Calculated properties

Ag₃ScTe₆Y₂ in C2/m was studied in r²SCAN+rVV10, where its elastic constant (C46) equals 11.6 GPa.

B₂Fe₅Nb₃ in P4/mbm was studied in DFT-r2SCAN, where its mean Bader charge (Nb) equals 1.11 e, its mean Bader charge (Fe) equals -0.36 e and its mean Bader charge (B) equals -0.76 e.

Within DFT-r2SCAN, Ca₂P₃Pt₇Zn in I4̄m2 is found to have a colour CIELAB (L*) of 79, a colour CIELAB (a*) of 2, a colour CIELAB (b*) of 4 and a colour CIELAB (C*) of 5.

121Sb Mössbauer spectroscopy of BrHg₂Sb in Pmma was studied in r²SCAN+rVV10, where its isomer shift against InSb (Sb) equals 0.34 mm/s, its quadrupole coupling (Sb) equals -3.52 mm/s, its field gradient Vzz (Sb) equals 8.02 ×10²¹ V/m² and its field gradient's asymmetry (Sb) equals 0.66.

Within DFT-r2SCAN, MgPt₉Sc₂ in P4/mmm is found to have an interband ε2 (0.5 eV) of 42, an interband ε2 (0.75 eV) of 30, an interband ε2 (1 eV) of 24, an interband ε2 (1.25 eV) of 24, an interband ε2 (1.5 eV) of 22 and an interband ε2 (2 eV) of 27.

Within r²SCAN+rVV10, RbNa2LiCl4 in Cmcm is found to have a nearest neighbours (Li–Cl) of 2.29 Å, a nearest neighbours (Na–Cl) of 2.72 Å and a nearest neighbours (Rb–Cl) of 3.25 Å.

Ba₂Rh₃ in Cmce was studied in DFT-r2SCAN, where its permittivity at 633 nm (ε1) equals 0.82 and its permittivity at 633 nm (ε2) equals 17.

Within DFT-r2SCAN, Ca₂PdSi in P2₁/m is found to have a resistivity times mean free path along worst axis of 156 ×10⁻¹⁶ Ω m².